Formula & Symmetry & Case & Method & Remark & Result \\
\hline
WMo₂ReSe₈ & Pmm2 & - & LDA & - & mean density of states in a window of roughly ±0.4 eV centred on E$_F$ 0.227 states/eV per atom \\
AuInSn$_2$ & P$\bar{6}$m2, hexagonal & Zn$_\text{Au}$, x_Zn = 12.5% & LAK & - & mean density of states in a window of roughly ±0.4 eV centred on E$_F$ 0.418 states/eV per atom \\
MoRuN$_2$ & P6$_3$/mmc, hexagonal & Sn$_\text{Mo}$, x_Sn = 25% & PBE & - & mean density of states in a window of roughly ±0.4 eV centred on E$_F$ 0.692 states/eV per atom \\
FeB-type YNi & - & - & PBEsol & - & mean density of states in a window of roughly ±0.4 eV centred on E$_F$ 0.735 states/eV per atom \\
PbSiGe$_2$ & I$\bar{4}$2d, tetragonal & - & PBE & - & mean density of states in a window of roughly ±0.4 eV centred on E$_F$ 0.101 states/eV per atom \\
Sc$_4$Ir$_7$Si$_6$ & Im$\bar{3}$m, cubic & - & TPSS & - & mean density of states in a window of roughly ±0.4 eV centred on E$_F$ 0.444 states/eV per atom \\
VNiSi & F$\bar{4}$3m, cubic & Nb$_\text{V}$, 1 out of 8 & PBE & doubtful & mean density of states in a window of roughly ±0.4 eV centred on E$_F$ 0.941 states/eV per atom; spin polarisation in the vicinity of the Fermi level 69.29 % \\
BaSrNb$_2$O$_6$ & Cmmm, orthorhombic & V$_\text{O}^{0}$ (site 2 of 2), 30-atom host supercell & PBE & - & mean density of states in a window of roughly ±0.4 eV centred on E$_F$ 0.311 states/eV per atom \\
ScInZr$_2$N$_4$ & R3m, rhombohedral & V$_\text{Zr}^{0}$ (site 2 of 2), 32-atom host supercell & PBEsol & - & mean density of states in a window of roughly ±0.4 eV centred on E$_F$ 0.129 states/eV per atom \\
Li$_3$Ag & Pm$\bar{3}$m, cubic & - & PBEsol & - & mean density of states in a window of roughly ±0.4 eV centred on E$_F$ 0.372 states/eV per atom; unscreened plasma energy averaged over polarisation directions 6.214 eV; ρ$_{0λ}$ averaged over transport directions 10.92 10⁻¹⁶ Ω m² \\
Fe6PtPd & P4/mmm & Ru substituting for Fe (next to 8 Fe and 4 Pt), 8.33% Ru & PBE & - & mean density of states in a window of roughly ±0.4 eV centred on E$_F$ 1.069 states/eV per atom; spin polarisation in the vicinity of the Fermi level -38.07 %; cell spin magnetic moment 30.41 μ_B; maximum local spin moment 2.782 μ_B \\
ordered Ta$_{0.8}$Nb$_{0.2}$C & R$\bar{3}$m, rhombohedral & Hf$_\text{Ta}$ (site 2 of 2), x_Hf = 8.33% & LDA & - & mean density of states in a window of roughly ±0.4 eV centred on E$_F$ 0.310 states/eV per atom \\
Li$_3$Ag$_5$ & P3m1, trigonal & Zn$_\text{Ag}$ (site 4 of 5), x_Zn = 5% & PW91 & - & mean density of states in a window of roughly ±0.4 eV centred on E$_F$ 0.300 states/eV per atom \\
ordered Hf$_{0.25}$Ti$_{0.75}$Si$_2$ & C222, orthorhombic & - & r2SCAN & - & mean density of states in a window of roughly ±0.4 eV centred on E$_F$ 0.339 states/eV per atom \\
Re$_3$Al & Cmcm, orthorhombic & C$_\text{Al}$, 1 out of 6 & WC & - & mean density of states in a window of roughly ±0.4 eV centred on E$_F$ 0.671 states/eV per atom \\
beta-Nb$_2$N & - & - & PBEsol & - & mean density of states in a window of roughly ±0.4 eV centred on E$_F$ 0.417 states/eV per atom \\
Pt$_2$CuAl$_2$ & P3m1, trigonal & Ru$_\text{Pt}$ (next to 5 Al, 3 Cu and 3 Pt), 1 out of 12 & LAK & - & mean density of states in a window of roughly ±0.4 eV centred on E$_F$ 0.423 states/eV per atom \\
SrCuSb & P63/mmc & - & WC & - & mean density of states in a window of roughly ±0.4 eV centred on E$_F$ 0.248 states/eV per atom \\
Nb$_2$WMoS$_8$ & P3m1, trigonal & - & optB88-vdW & doubtful & mean density of states in a window of roughly ±0.4 eV centred on E$_F$ 0.353 states/eV per atom \\
ordered Sn$_{0.25}$Si$_{0.75}$ & Pmma, orthorhombic & - & SCAN & - & mean density of states in a window of roughly ±0.4 eV centred on E$_F$ 0.107 states/eV per atom \\
ordered In$_{0.25}$Ga$_{0.75}$Te & P3m1, trigonal & Zn$_\text{In}$, 1 out of 4 & rev-vdW-DF2 & - & mean density of states in a window of roughly ±0.4 eV centred on E$_F$ 0.113 states/eV per atom \\
Co$_2$Ag & P$\bar{3}$m1, trigonal & Au$_\text{Co}$, x_Au = 25% & LDA & - & mean density of states in a window of roughly ±0.4 eV centred on E$_F$ 1.030 states/eV per atom; spin polarisation in the vicinity of the Fermi level -67.93 %; cell spin magnetic moment 5.057 μ_B; maximum local spin moment 1.744 μ_B \\
Cu$_3$Sn$_2$Bi & P$\bar{3}$m1, trigonal & Ag$_\text{Bi}$, 1 out of 6 & LAK & - & mean density of states in a window of roughly ±0.4 eV centred on E$_F$ 0.332 states/eV per atom \\
ZrTi$_2$VSi$_4$ & Pmmm, orthorhombic & - & AM05 & - & mean density of states in a window of roughly ±0.4 eV centred on E$_F$ 0.613 states/eV per atom \\